Simulation summary

formula, symmetry, system, theory, remark, result
tetragonal ordered SrRhGe0.5Si0.5, P4mm, "neutral vacant rhodium site (Va_Rh), 24-atom simulation cell", optB88-vdW, -, average DOS within approximately ±0.4 eV of the Fermi level 0.600 states/eV per atom
Ta2AuAl, -, "(110) film, about 8 Å thick, with Ga for the outermost Al", PBEsol, -, average distance from each atom to its closest neighbor 2.733 Å; out-of-plane distance between the outermost atoms 6.418 Å; shortest interatomic distance between a substituted site and the remainder of the film 2.825 Å
cubic HfIrCoIn(110) surface, F-43m, slab thickness = 4.5 Å, HSEsol, -, near-EF spin polarization -4.24 %; highest spin moment of any atom 1.645 μB
monoclinic YPdAs2, C2/m, "nickel-on-palladium substitution (Ni_Pd), sublattice concentration 1/8", r2SCAN+rVV10, "doubtful: the cells may differ in a second way, such as a distortion that only some of them made, so their differences needn't come from the stated change", average DOS within approximately ±0.4 eV of the Fermi level 0.574 states/eV per atom
monoclinic MgTi5Ni6, C2/m, "tantalum-on-titanium substitution (Ta_Ti) (site 2 of 3), sublattice concentration 1/10", PBEsol, -, ΔE_sub 0.6 eV
monoclinic CuAlSSe(010) surface, Cc, slab thickness = 7.6 Å, LDA, -, electron affinity (EA) 4.0 eV
tetragonal MoRu4Al3, I4/mmm, -, MACE-MPA-0 (machine-learned potential), -, mean atomic volume 14 Å3/atom
orthorhombic NaCuZrS3, Cmcm, "silver-on-copper substitution (Ag_Cu), sublattice concentration 1/6", PET-OMat-S (machine-learned potential), -, ΔE_sub 0.9 eV
Mg2BiO4, I41/amd, "neutral C interstitial, 28-atom cell, from the pure elements", PBEsol, -, energy of formation 0.1 eV
monoclinic GaAl2P2Sb(010) surface, Cm, slab thickness = 4.0 Å, HSE06, -, computed minimum direct energy gap 2.600 eV
rhombohedral Hf2CSb, R-3m, "nitrogen-on-carbon substitution (N_C), sublattice concentration 1/7", PBEsol, -, ΔE_sub -1.3 eV
monoclinic SrLaO4(010) surface, Cm, slab thickness = 8.1 Å, HSE06, doubtful, computed energy gap 0.2 eV
Sc4FeCo3, -, "(100) slab, slab thickness ca. 9 Å, Miller indices {110} in the underlying cubic lattice, Ni substitution at the outermost Co positions", PBEsol, -, average DOS within approximately ±0.2 eV of the Fermi level 0.891 states/eV per atom; near-EF spin polarization -23.73 %; highest spin moment of any atom 1.870 μB
tetragonal CsNaSb, I4/mmm, -, PBEsol, without LO-TO splitting, maximum zone-center phonon frequency (no LO-TO splitting) 206 cm^-1
SrAuBi, P63mc, "(11-20) surface, 4.8 Å film", r2SCAN, -, electron affinity (EA) 3.1 eV
Hf2TiS6, -, "neutral S-on-Hf antisite in a sheet, 36-atom cell, from the pure elements", SevenNet-l3i5 (machine-learned potential), -, energy of formation 6.4 eV
trigonal GeS, P3m1, "2D form, 1-layer-thick film", rVV10, -, cleavage energy 0.4 J/m²
orthorhombic ordered MgS0.25Te0.75, Pmm2, "phosphorus-on-sulfur substitution (P_S), sublattice concentration 1/4", r2SCAN, -, net spin magnetic moment per cell 1 μB; highest spin moment of any atom 0.482 μB
triclinic CuInBrI3, P1, "selenium-on-iodine substitution (Se_I) (site 3 of 3), sublattice concentration 1/15", r2SCAN+D4, -, net spin magnetic moment per cell 1 μB; highest spin moment of any atom 0.329 μB
tetragonal ScTiPd2, P4/mmm, "neutral antisite titanium on the scandium sublattice (Ti_Sc), 32-atom simulation cell", r2SCAN+rVV10+SOC, -, average DOS within approximately ±0.4 eV of the Fermi level 1.079 states/eV per atom
rhombohedral NaDySe2(11-20) surface, R-3m, slab thickness = 4.1 Å, SCAN+rVV10, doubtful: it includes the strain energy of another functional's geometry, E_surf 0.7 J/m²
monoclinic K2PbSn2Se4, C2/m, -, HSE06, -, formation energy -0.8 eV/atom
VB2, -, "(10-11) slab, around 8 angstroms thick, outermost vanadium swapped out for tantalum", HSE06, -, average DOS within approximately ±0.2 eV of the Fermi level 0.219 states/eV per atom
monoclinic MgSnPAs(010) surface, Cc, slab thickness = 12.7 Å, HSE06, -, average distance from each atom to its closest neighbor 2.518 Å; z_max − z_min of the slab's atomic positions 11.20 Å; min. internuclear distance 2.383 Å
delafossite CuGaO2, -, "vanadium-on-gallium substitution, 14.3% V doping", PBEsol, -, onset energy of strong light absorption (abs. coeff. 10/μm) 2.742 eV; reflectance R at λ = 589 nm 23.85 %; refractive index n (λ = 589 nm) 2.860; k (589 nm) 0.352; refractive index n (λ = 193 nm) 1.798; k (193 nm) 1.159
monoclinic Ga5AlAs5Sb, Pm, "neutral oxygen interstitial (O_i), 24-atom cell, chemical potentials of the pure elements", r2SCAN, -, energy of formation -1.7 eV
orthorhombic TiSe5, Cmcm, -, PET-OMat-S+D3(BJ) (machine-learned potential), -, formation energy -0.6 eV/atom
monoclinic Ba2ZnO3, C2/c, "bismuth-on-zinc substitution (Bi_Zn), sublattice concentration 1/4", r2SCAN+rVV10, -, net spin magnetic moment per cell 1 μB; highest spin moment of any atom 0.119 μB
orthorhombic MnFe7(010) surface, Cmmm, slab thickness = 3.9 Å, PBEsol, doubtful, average distance from each atom to its closest neighbor 2.355 Å; z_max − z_min of the slab's atomic positions 2.002 Å; min. internuclear distance 2.132 Å
monoclinic Pt3Si, C2/m, -, PBEsol, -, mean atomic volume 15 Å3/atom
BaSr3Zr4O12, Pm, "neutral Sr vacancy (site 1 of 3), 40-atom cell, from the pure elements", PBEsol, -, energy of formation 8.8 eV
In6N2PAs3, P1, -, HSE06, -, computed highest occupied to lowest unoccupied eigenvalue gap 0.196 eV